{"compound": "N on O's site with added H near the interface of amorphous Al2O3 on ZnO(11-20)", "system": "2.3 Å into the ZnO from interface 1", "method": "DFT-r2SCAN", "remark": "one site in one model; shallow levels aren't counted; the passivant doesn't stay bonded at the defect", "q(EF = E_VBM), ZnO [e]": 1, "q (EF at ZnO CBM) [e]": 0.00}